Si(100)-(2×1) surface with all dimers doubly occupied by Br (one per dimer atom), one impact of a neutral 25 eV F atom, incident along the surface normal, on a trajectory passing 0.93 Å from the Br atom 2.1 Å above the top and 0.70 Å from the Si atom at the top, substrate at 0 K
functional: r2SCAN
remark: not checked against measurements; a longer run might end differently; one trajectory, not a mean
permanent energy change from the F impact (relaxed slab with the F and any ejected species at rest, vs. untouched slab and free projectile): -3.22 eV

adsorbate-free amorphous Al2O3, one impact of a neutral 50 eV Ar atom, normal incidence, impact line 0.79 Å from an O atom 0.6 Å below the top and 0.88 Å from an Al atom 1.2 Å below the top, slab at 0 K
functional: r2SCAN
remark: not checked against measurements; one trajectory, not a mean; a learned potential made the glass
ΔE from the pre-impact slab and free projectile to the relaxed slab and everything that left it, at rest: 1.46 eV

monolayer of WS2, one impact of a neutral 35 eV Ar atom, incident along the normal, aimed at a point 0.1 Å from the highest atom, which is S, on a line that passes 0.10 Å from S at the top and 1.73 Å from W 1.6 Å below the top, slab at 0 K
functional: RPBE on r2SCAN geometries
remark: not checked against measurements; one trajectory, not a mean
ΔE from the pre-impact slab and free projectile to the relaxed slab and everything that left it, at rest: 10.21 eV

bare Mo(110), one impact of a neutral 75 eV Ar atom, incident along the normal, aimed at a point 0.1 Å from the highest Mo atom, on a line that passes 0.10 Å from Mo at the top and 1.47 Å from Mo 2.1 Å below the top, slab at 0 K
functional: PBEsol on r2SCAN geometries
remark: not checked against measurements; a longer run might end differently; not converged with the k-mesh; one trajectory, not a mean
ΔE from the pre-impact slab and free projectile to the relaxed slab and everything that left it, at rest: 3.06 eV

bare TiN(100), one impact of a neutral 25 eV F atom, incident along the normal, on a line that passes 1.08 Å from N at the top and 1.12 Å from Ti 0.2 Å below the top, slab at 0 K
functional: RPBE on r2SCAN geometries
remark: not checked against measurements; one trajectory, not a mean
permanent energy change from the F impact (relaxed slab with the F and any ejected species at rest, vs. untouched slab and free projectile): -5.03 eV

bare (111) face of Cu, one impact of a neutral 5 eV F atom, at normal incidence, lateral offsets 0.71 Å and 1.90 Å from two Cu atoms at the top, surface at 0 K
functional: RPBE on r2SCAN geometries
remark: not checked against measurements; a longer run might end differently; one trajectory, not a mean
permanent energy change from the F impact (relaxed slab with the F and any ejected species at rest, vs. untouched slab and free projectile): -3.59 eV

amorphous SiO2 with 4.1 Si-CH3 per nm², one impact of a neutral 25 eV Xe atom, incident along the normal, aimed at a point 0.1 Å from the highest Si atom, on a line that passes 1.28 Å from H 1.7 Å above the top and 1.40 Å from C 0.8 Å above the top, slab at 0 K
functional: RPBE on r2SCAN geometries
remark: not checked against measurements; one trajectory, not a mean; a learned potential made the glass; too near zero to tell its sign
ΔE from the pre-impact slab and free projectile to the relaxed slab and everything that left it, at rest: -0.25 eV

β-Si3N4(0001) with 6.0 NH2 and 6.0 NH per nm², after adding 5.3 HCl per nm², one impact of a neutral 50 eV Ar atom, incident along the normal, aimed at a point 0.1 Å from the highest Si atom, on a line that passes 1.22 Å from H 4.1 Å above the top and 0.33 Å from H 3.1 Å above the top, slab at 0 K
functional: PBEsol on r2SCAN geometries
remark: not checked against measurements; a longer run might end differently; one trajectory, not a mean
permanent energy change from the Ar impact (relaxed slab with the Ar and any ejected species at rest, vs. untouched slab and free projectile): 1.09 eV